Computed values

| crystal | space group | functional | result | expt. |
|---|---|---|---|---|
| Ba$_{2}$Au$_{4}$Ge$_{5}$ | Fmmm | r2SCAN meta-GGA | CIE L* 80; CIELAB a* 4; CIELAB yellow-blue coordinate b* 8; C* value in CIELAB color space 8 | - |
| cesium ferrate | Pnma | r²SCAN+U | avg. Bader charge (Cs) 0.90 e; avg. Bader charge (Fe) 1.86 e; avg. Bader charge (O) -0.91 e | - |
| La$_{2}$RhCu | Amm2 | r2SCAN meta-GGA | CIE L* 78; CIELAB a* 2; CIELAB yellow-blue coordinate b* 3; C* value in CIELAB color space 4 | - |
| Ta$_{2}$NbAu | P4/mmm | r2SCAN meta-GGA | unscreened Drude plasma frequency ħω_p 5.01 eV; lowest bare plasma energy over all polarisations 4.89 eV; lowest bulk plasmon energy 14.60 eV; quasi-static Q$_{LSPR}$ (−ε$_{1}$/ε$_{2}$) at 633 nm 0.21; fraction of incident sunlight absorbed by an opaque specimen 38 %; visible light transmission (VLT) through a 10 nm film 23 % | - |
| arsenic trioxide | P4$_{2}$/n | r²SCAN+rVV10 | ΔE$_{hull}$ 43 meV per atom; energy of cohesion 4.19 eV/atom; mass per unit volume 3.85 g/cm³ | As2O3 (phase not stated): density = 3.884 g/cm³ (specific gravity); As2O3 (arsenolite, Fd-3m): cohesive energy = 4.1007 eV per atom (0 K) |
| CaYNi$_{4}$P$_{4}$ | P4/mmm | r2SCAN meta-GGA | ΔH$_{f}$ -1.01 eV/atom | - |
| calcium hexafluoroplumbate | Fm$\bar{3}$m | r²SCAN + SOC | SOC-induced valence-band spin splitting 0.00 meV; α (VB spin splitting) 0.00 eV Å; spin splitting of the conduction band 0.00 meV; linear spin-splitting coefficient of the conduction band 0.00 eV Å | - |
| YScNi$_{2}$Zn | Imm2 | r2SCAN meta-GGA | avg. Bader charge (Y) 1.51 e; avg. Bader charge (Sc) 1.47 e; avg. Bader charge (Ni) -1.21 e; avg. Bader charge (Zn) -0.57 e | - |